MnRuAs [P-62m]
functional: r2SCAN meta-GGA
real relative permittivity (n² − k²) at 633 nm: 11
absorptive part ε2 of the complex permittivity for 633 nm light: 21